Simulation summary

Within r2SCAN, hexagonal WIrB4 in #187 is found to have a wavelength of the reflectance dip of 630 nm and a R at the reflectance dip of 35 %. tetragonal Ti4Ru5Al in #123 was studied in r2SCAN, where its modulus of rigidity equals 118 GPa, its elastic modulus equals 301 GPa, its lateral contraction ratio ν equals 0.28, its mass density equals 8.46 g/cm3, its bulk modulus (K) equals 228 GPa and its AU equals 0.33. Within r2SCAN, monoclinic IrGa in #12 is found to have a L* value of 76, a color coordinate a* of -1, a CIELAB b* of -1 and a CIE 1976 a,b chroma of 2. K2VTe3O12 in R-3m was studied in r2SCAN, where its conduction-band effective mass equals 1.30 m0. tetragonal LaPdGeSi2 in #107 was studied in r2SCAN, where its Vzz at the La nucleus equals 0.44 ×10²¹ V/m², its asymmetry parameter of the electric field gradient at La equals 0.00, its modulus of the lanthanum nuclear quadrupole coupling e²Qq/h equals 2.19 MHz, its highest NQR transition frequency for La equals 0.469 MHz, its Vzz at the Pd nucleus equals -0.03 ×10²¹ V/m² and its Vzz at the Ge nucleus equals -3.80 ×10²¹ V/m². tetragonal CaCo2Ga2B in #123 was studied in r2SCAN, where its largest sphere-integrated spin magnetisation equals 0.65 μB and its energy difference E_non-AM − EAM between the most stable non-altermagnetic and altermagnetic orders equals -73 meV per magnetic atom. trigonal Ba7Nb4MoO20 in #156 was studied in r2SCAN shifted to the HSE06 gap, where its photon energy hν at the 1 per micron onset of direct absorption equals 4.71 eV, its calculated absorption onset relative to the band gap equals 0.67 eV, its photon energy hν at the 10 per micron onset of direct absorption equals 5.20 eV, its direct absorption coefficient at 589 nm equals 0.00 per μm and its limiting efficiency of a 0.5-micrometre-thick solar cell based on the direct absorption spectrum equals 0.0 %. Within r2SCAN+SOC, KBiTe2O8 in C2/c is found to have a r²SCAN energy gap with spin-orbit interaction of 2.34 eV. orthorhombic BiCd2O2(PO4) in #36 was studied in r2SCAN, where its conduction-band effective mass equals 1.00 m0. Within r2SCAN, tetragonal ScAgGa2 in #123 is found to have a scandium 3d density of states at the Fermi energy per eV per scandium atom of 0.88, a silver 4d density of states at the Fermi energy per eV per silver atom of 0.11, a gallium 4s density of states at the Fermi energy per eV per gallium atom of 0.041 and a gallium 4p density of states at the Fermi energy per eV per gallium atom of 0.32. Ba5In2P6 in Pbam was studied in r2SCAN+rVV10, where its Ba 5p electron count per atom (filled states) equals 6.0, its Ba 5p-band center vs. VBM (occupied states) equals -13.31 eV, its In 5s electron count per atom (filled states) equals 1.1, its In 5s-band center vs. VBM (occupied states) equals -6.27 eV, its In 5p electron count per atom (filled states) equals 1.9 and its P 3p electron count per atom (filled states) equals 4.4. monoclinic Ba3Sr8Ca3 in #12 was studied in r2SCAN, where its saturation magnetisation μ_0M_s equals 0.039 T and its spin polarisation at the Fermi level equals 3 %. Within r2SCAN, tetragonal GdCoOsSi2 in #119 is found to have a Drude plasma frequency of 4.03 eV, a Fermi velocity vF (rms) of 5.19 ×10⁵ m/s, a ρλ of 16.4 ×10⁻¹⁶ Ω m², a smallest principal plasma frequency of 3.45 eV, a maximum plasma energy ħω_p of 5.00 eV and a figure of merit ρλ along the optimal transport axis of 11.0 ×10⁻¹⁶ Ω m². monoclinic CeSe2I2 in #12 was studied in r2SCAN+rVV10 shifted to the HSE06 gap, where its refractive index at 589 nm for light polarized along b equals 2.26, its n (λ = 589 nm, E at 33° to c) equals 2.76 and its n(589 nm) at 12° from the a axis equals 3.29. The 121Sb Mössbauer spectrum of CsK2GaSb2 in Ibam was studied in r2SCAN+rVV10, where its Sb isomer shift δ (vs. InSb) equals 0.47 mm/s, its nuclear quadrupole coupling constant of antimony equals 10.02 mm/s, its Vzz at the Sb nucleus equals -22.9 ×10²¹ V/m² and its asymmetry parameter of the electric field gradient at Sb equals 0.64. orthorhombic NbMn2Co3 in #65 was studied in r2SCAN, where its Vzz at the Nb nucleus equals -1.06 ×10²¹ V/m², its asymmetry parameter of the electric field gradient at Nb equals 0.37, its modulus of the niobium nuclear quadrupole coupling e²Qq/h equals 8.24 MHz and its highest NQR transition frequency for Nb equals 1.36 MHz. monoclinic Y6SiSe2S3 in #12 was studied in r2SCAN, where its formation enthalpy equals -2.01 eV/atom. Within r2SCAN, Mg2CrV3S8 in R-3m is found to have a Vzz at the Mg nucleus of 0.23 ×10²¹ V/m², an asymmetry parameter of the electric field gradient at Mg of 0.00, a modulus of the magnesium nuclear quadrupole coupling e²Qq/h of 1.08 MHz, a highest NQR transition frequency for Mg of 0.325 MHz, a Vzz at the Cr nucleus of -1.25 ×10²¹ V/m² and an asymmetry parameter of the electric field gradient at Cr of 0.00. Within r2SCAN+rVV10, C3H3CuN2 in P21/c is found to have an electron effective mass along [001] of 0.72 m0, an effective electron mass in the b direction of 1.1 m0 and an electron effective mass perpendicular to the bc plane of 28 m0. Within r2SCAN+rVV10, triclinic Hg2CdF8 in #2 is found to have a closest Hg–F contact distance of 2.04 angstrom and a closest Cd–F contact distance of 2.16 angstrom. Within GW (G0W0@r2SCAN), Y2ZnSe4 spinel is found to have a calculated E_gap of 1.60 eV. Within r2SCAN, Sc4HfZr in C2/c is found to have a volume per atom of 24.2 Å3/atom. Within r2SCAN, tetragonal Ti2Ni3Zn in #123 is found to have a L* value of 73, a color coordinate a* of -1, a CIELAB b* of -4 and a CIE 1976 a,b chroma of 4. cubic Y4NiAl12 in #229 was studied in r2SCAN, where its closest Ni–Al contact distance equals 2.42 angstrom, its dNN(Al–Al) equals 2.84 angstrom and its closest Y–Al contact distance equals 3.03 angstrom.